DFT results

When Ti5Si3N [P63/mcm] is calculated with DFT-r2SCAN, the bulk modulus B_0 is 172 GPa.